DFT results

Calculations on germanium(II) oxide (P2_12_12_1) with DFT-r2SCAN yield a net magnetization of 0.00 μ_B/atom.
Calculations on Tm2CuO4 (Cmce) with r²SCAN+U (remark: 4f moments left out) yield a net magnetization of 0.00 μ_B/atom.
Calculations on NbV3O8 (Pmma) with r²SCAN+U yield a net magnetization of 0.33 μ_B/atom.
Calculations on Mg2Co3O8 (C2/m) with DFT-r2SCAN (remark: the magnetic order is undecided) yield a net magnetization of 0.23 μ_B/atom.
With r²SCAN0, we obtain for Ba2InTaO6 (Fm-3m) a net magnetization of 0.00 μ_B/atom.
Calculations on Ca3Al3N5 (P-1) with DFT-r2SCAN yield a net magnetization of 0.00 μ_B/atom.
With DFT-r2SCAN, we obtain for Zr2SbO2 (I4/mmm) a net magnetization of 0.00 μ_B/atom.
Calculations on ordered Hf0.5Zr4.5In (Pmmm) with DFT-r2SCAN yield a net magnetization of 0.00 μ_B/atom.
With DFT-r2SCAN, we obtain for Zr2Cd3 (I4/mmm) a net magnetization of 0.00 μ_B/atom.
Calculations on KSnAs (P6_3mc) with r²SCAN+rVV10 yield a net magnetization of 0.00 μ_B/atom.
With DFT-r2SCAN, we obtain for orthorhombic strontium stannate (Pnma) a net magnetization of 0.00 μ_B/atom.
With DFT-r2SCAN, we obtain for CoP2 (P21/c) a net magnetization of 0.00 μ_B/atom.